HSE06 hybrid DFT gives CaLaAsS (space group R3m) a calculated band gap of 1.21 eV.